Ca-Mg-La-Ag compound CaMg2LaAg4 (R-3m)
functional: r2SCAN
lattice parameter along the a axis: 5.096 angstrom
lattice constant c: 24.26 angstrom